{"formula": "Zr4CrN5", "sg": "I4/m", "xc": "SevenNet-l3i5 (machine-learned potential)", "remark": "without LO-TO splitting", "highest phonon wavenumber at q = 0 (without LO–TO splitting) [cm-1]": 493}
{"formula": "GeSiO4", "sg": "Cmmm", "case": "+2.4% uniaxial strain along [001], other dimensions held", "xc": "HSE06@PBE", "calculated minimum direct band gap [eV]": 4.576}
{"formula": "Os3Ga", "sg": "Fm-3m", "xc": "GGA-PBEsol", "atomic volume [Å³/atom]": 14.1}
{"formula": "TaNb5N6", "sg": "P-6m2", "xc": "WC", "DOS within ~0.4 eV of EF [states/eV per atom]": 0.209}
{"formula": "CuZn5Te6", "sg": "P3m1", "xc": "PET-OMat-S (machine-learned potential)", "remark": "without LO-TO splitting", "highest phonon wavenumber at q = 0 (without LO–TO splitting) [cm-1]": 191}
{"formula": "Ta2O5", "sg": "I4/mmm", "xc": "CHGNet 0.3.0 (machine-learned potential)", "remark": "doubtful", "total energy with respect to the Pmm2 structure [meV atom⁻¹]": 54.34}
{"formula": "Sn2Ge2SSe3", "case": "sheet", "xc": "rev-vdW-DF2", "calculated VBM–CBM gap [eV]": 0.83}
{"formula": "Al3Ni2", "sg": "P4/mmm", "case": "on the lattice of Fe3Ni2", "xc": "vdW-DF-cx", "DOS within ~0.2 eV of EF [states/eV per atom]": 0.344}
{"formula": "rhombohedral GeSe", "xc": "MACE-MPA-0 (machine-learned potential)", "remark": "doubtful: it includes the strain energy of another functional's geometry", "heat of formation [eV per atom]": -0.22, "measured": "GeSe (Pnma): formation enthalpy = -50.3 kJ/mol (298.15 K)"}
{"formula": "CsLiSO", "sg": "P3m1", "xc": "GGA-PBE", "atomic volume [Å³/atom]": 26.2}
{"formula": "GeSn2N4", "sg": "Pm", "xc": "HSE06@PBE", "calculated minimum direct band gap [eV]": 1.599}
{"formula": "Y2Sc4GaN7", "sg": "R3m", "xc": "LAK", "reciprocal of the direction-averaged inverse hole effective mass [mₑ]": 0.622}
{"formula": "matlockite-type BaFI", "sg": "P4/nmm", "case": "-2.25% uniaxial strain along [110]", "xc": "GGA-PBE", "remark": "without LO-TO splitting", "highest phonon wavenumber at q = 0 (without LO–TO splitting) [cm-1]": 249}
{"formula": "Al3P2As", "sg": "P3m1", "xc": "PBE+D3(BJ)", "calculated VBM–CBM gap [eV]": 1.39}
{"formula": "YBiCr2O6", "sg": "R3", "case": "+3.6% biaxial strain in the (0001) plane", "xc": "BLYP", "highest spin magnetic moment among all atomic sites [μ_B]": 2.813}
{"formula": "InGa3O6", "sg": "Cm", "xc": "LAK", "remark": "doubtful: it includes the strain energy of another functional's geometry", "heat of formation [eV per atom]": -2.05}